Simulation summary

Crystal & Space group & System & Functional & Remark & Result \\
\hline
VRuPtNi & Pmmm & Nb substituting for V, 1 in 8 & DFT-HSE06 & - & density of states within about 0.4 eV of the Fermi level 0.609 states/eV per atom \\
Cu & Fm-3m & As substituting for Cu, 1 in 27 & r2SCAN+SOC & doubtful & density of states within about 0.4 eV of the Fermi level 0.308 states/eV per atom \\
Ga4 Ge2 S1 Se1 & I$\bar{4}$, No. 82 & - & DFT-PBEsol & - & mean electron effective mass 0.04 m_e \\
Nb5Te4 & I4/m & (101) surface, 3.4 Å film & DFT-PBEsol & - & calculated band gap 0.00 eV \\